formula; space group; system; functional; result
La2NiAuSn2 intermetallic; P3m1; compare: mixture; BEEF-vdW against the same mixture; ΔE vs. competing-phase mixture (BEEF-vdW) 40 meV/atom
Na5P3Si; C2/m; -; r²SCAN; calculated min. direct gap 1.47 eV